Q: What does r²SCAN+rVV10 give for KCo2S2 (I4/mmm)?
A: The density of states within about 0.2 eV of the Fermi level is 0.440 states/eV per atom, the spin polarisation near the Fermi level is -84.93 % and the largest spin moment on one atom is 2.216 μB.

Q: What does r²SCAN+D3(BJ) give for ordered Zr₀.₅Ti₀.₅Se₂ (P2/m) (-3% biaxial strain parallel to (001))?
A: The density of states within about 0.2 eV of the Fermi level is 0.134 states/eV per atom, the energy relative to the unstrained cell is 12.30 meV/atom and the mean in-plane stress, positive in tension is -2.920 GPa.

Task: estimate the TPSS result for CaMgCo₂Si₂ (P3̄m1) (at p = 9 GPa).
Answer: density of states within about 0.2 eV of the Fermi level 0.492 states/eV per atom, spin polarisation near the Fermi level -4.41 % and largest spin moment on one atom 0.384 μB

Task: estimate the revTPSS result for Mg₂Y₃ (P4/mmm) (at p = 4.5 GPa).
Answer: density of states within about 0.2 eV of the Fermi level 1.247 states/eV per atom

Q: What does MS-B86bl give for Hf₃Zr₂N₄ (C2/m) (at p = 7.5 GPa)?
A: The density of states within about 0.2 eV of the Fermi level is 0.344 states/eV per atom.

Task: estimate the PBEsol result for Rh₃Co₄Ni (Pm) (sheared by +4.5% between the [100] and [010] axes).
Answer: density of states within about 0.2 eV of the Fermi level 1.431 states/eV per atom, spin polarisation near the Fermi level -17.37 %, largest spin moment on one atom 1.752 μB, energy relative to the unstrained cell 4.997 meV/atom and shear stress 3.136 GPa

Q: What does HISS+SOC give for Ti6Ge2Si (P-62m)?
A: The density of states within about 0.2 eV of the Fermi level is 0.406 states/eV per atom.

Q: What does optB88-vdW give for MgZrCo2 (Fm-3m) (+4.5% biaxial strain in the (110) plane)?
A: The density of states within about 0.2 eV of the Fermi level is 0.479 states/eV per atom and the mean Fermi velocity is 3.222 10⁵ m/s.

Task: estimate the r²SCAN-L result for CuSiP2 (I-42d).
Answer: density of states within about 0.2 eV of the Fermi level 0.570 states/eV per atom

Q: What does HISS give for Cr₄AuGeC₂ (P6̄m2)?
A: The density of states within about 0.2 eV of the Fermi level is 0.379 states/eV per atom.

Task: estimate the r²SCAN result for BaSn (P4/mmm) (remark: doubtful).
Answer: density of states within about 0.2 eV of the Fermi level 0.446 states/eV per atom, mean Fermi velocity 8.296 10⁵ m/s and energy relative to the P63/mmc structure -47.32 meV/atom

Q: What does AM05 give for YSiGe (P6₃/mmc) (remark: doubtful)?
A: The density of states within about 0.2 eV of the Fermi level is 0.497 states/eV per atom.

Q: What does optPBE-vdW give for Rh₄Ni₃ (Cm) (at p = 7.5 GPa)?
A: The density of states within about 0.2 eV of the Fermi level is 1.613 states/eV per atom, the spin polarisation near the Fermi level is -9.76 % and the largest spin moment on one atom is 0.488 μB.

Q: What does LAK give for Co2Al3 (P63/mmc) (at 6 GPa)?
A: The density of states within about 0.2 eV of the Fermi level is 0.708 states/eV per atom.

Task: estimate the PBEsol result for Sr₂RhCoN (P4/mmm) (remark: doubtful).
Answer: density of states within about 0.2 eV of the Fermi level 0.955 states/eV per atom

Q: What does optB86b-vdW give for Ca₃ZnO (Pm3̄m)?
A: The density of states within about 0.2 eV of the Fermi level is 0.656 states/eV per atom and the elastic constant C44 is 41.57 GPa.